{"compound": "LaThSbTe", "space_group": "R3m", "system": "spin-orbit: if heavy", "method": "Ziman's formula (on r2SCAN's electron-phonon coupling, with PBEsol's spin-orbit correction)", "temperature coefficient of the phonon-limited resistivity at 300 K (r2SCAN, with any spin-orbit correction) [% per K]": 0.341}
{"compound": "TiRu3O8", "space_group": "Immm, orthorhombic", "method": "r2SCAN+DMFT at 600 K, paramagnetic, with an assumed rate for phonons", "ρ_DMFT(600 K) [μΩ-cm]": 255}